1. Ti₂Cr in Cmcm, orthorhombic, (001) plane strained biaxially by -0.5%: hybrid DFT (HSE06) computed band gap 0.00 eV